| Crystal | Space group | Case | Theory | Density of states within about 0.4 eV of the Fermi energy [states/eV per atom] |
|---|---|---|---|---|
| copper antimonide Cu8Sb | I4/mmm | neutral copper vacancy (next to 11 Cu and 1 Sb), 27-site supercell | LDA | 0.294 |